DFT results

| crystal | system | functional | remark | result |
|---|---|---|---|---|
| reaction Co(EtCp)2* → Co(cyclo[C(CHCH3)CHCHCHCH])(EtCp)* + H* on Si-terminated CoSi2(111) precovered with 8.1 H per nm² | in-plane cell area 1.49 nm² | harmonic transition-state theory on rev-vdW-DF2 | this method missed its lab check on clean surfaces' barriers; the layer has a lower arrangement that the search missed; any barrier to entering the layer is left out; may be too fast, as any rise to the separated fragments isn't counted | log10 of the reactive uptake coefficient at 300 °C, excluding site blocking by the layer -4.6 |
| reaction Sc(MeCp)3* → Sc(MeCp)2* + (MeCp)* on Al/Sc-terminated Al3Sc(111) precovered with 2.0 (MeCp) per nm² | in-plane cell area 2.03 nm² | harmonic transition-state theory on optB88-vdW//rev-vdW-DF2 | the same calculation in rev-vdW-DF2 missed its lab check on clean surfaces' barriers; the barrier may be too high, as the path starts above the reactants' lowest state; the surface itself rearranges; the layer rearranges into a higher form than its reference, and a lower one may exist; any barrier to entering the layer is left out; no saddle, and the path may rise further; may be too fast, as any rise to the separated fragments isn't counted | log10 of the reactive uptake coefficient at 300 °C, excluding site blocking by the layer -0.8 |
| reaction Rh(EtCp)(cod)* → Rh(EtCp)* + cod* on Rh(111) precovered with 1.3 (EtCp) per nm² | 1.57 nm² cell, cod: 1,5-cyclooctadiene | harmonic transition-state theory on optB88-vdW//rev-vdW-DF2 | the same calculation in rev-vdW-DF2 missed its lab check on clean surfaces' barriers; any barrier to entering the layer is left out; DFT didn't follow the whole path; may be too fast, as any rise to the separated fragments isn't counted | log10 of the reactive uptake coefficient at 300 °C, excluding site blocking by the layer -2.8 |
| CH$_{3}$OH* → CH$_{2}$OH* + H* on Ru(0001) precovered with 2.9 CH$_{2}$CHCH$_{2}$/nm² | in-plane cell area 1.02 nm² | harmonic transition-state theory on RPBE//rev-vdW-DF2 | any barrier to entering the layer is left out | log10 of the reactive uptake coefficient at 300 °C, excluding site blocking by the layer -15.2 |
| reaction Mo(acac)3* → Mo(CH$_{3}$C(O)CC(CH$_{3}$)O)(acac)2* + H* on Mo(110) predosed with 11.4 Si per nm² | 1.75 nm² cell, acac: acetylacetonate | harmonic transition-state theory on RPBE//rev-vdW-DF2 | may be too fast, as any rise to the separated fragments isn't counted | log10 of the reaction probability per incident gas molecule at 300 °C -23.1 |
| reaction H2* → 2 H* on Ni/Si-terminated NiSi(111) precovered with 1.9 (EtCp) per nm² | in-plane cell area 1.54 nm² | harmonic transition-state theory on rev-vdW-DF2 | this method missed its lab check on clean surfaces' barriers; any barrier to entering the layer is left out | log10 of the reactive uptake coefficient at 300 °C, excluding site blocking by the layer -3.5 |
| SiH$_{4}$* → SiH$_{3}$* + H* step on Si-terminated t-MoSi$_{2}$(112) at a CO precoverage of 9.7 nm⁻² | in-plane cell area 1.24 nm² | harmonic transition-state theory on optB88-vdW//rev-vdW-DF2 | the same calculation in rev-vdW-DF2 missed its lab check on clean surfaces' barriers; the layer has a lower arrangement that the search missed; the surface itself rearranges; may include a further rebuilding of the surface | log10 of the reactive uptake coefficient at 300 °C, excluding site blocking by the layer -27.1 |
| reaction SiH3N(CH3)2* → N(CH3)2* + SiH3* on Si-terminated PtSi(011) (axes b < a < c) precovered with 3.8 CH3 per nm² | in-plane cell area 1.58 nm² | harmonic transition-state theory on RPBE//rev-vdW-DF2 | any barrier to entering the layer is left out; may be too fast, as any rise to the separated fragments isn't counted | log10 of the reactive uptake coefficient at 300 °C, excluding site blocking by the layer -13.5 |